| crystal | space group | functional | crystal density [g/cm^3] | ΔE vs. competing phases [meV atom⁻¹] |
|---|---|---|---|---|
| Pb8S11 | C2 | optB86b-vdW | 6.75 | 21 |